First-principles data

According to r2SCAN, the magnesium iridium indium oxide Mg2IrInO6 [#146] (remark: not the ground state) has a cell length a of 5.218 Å and a lattice constant c of 14.02 Å.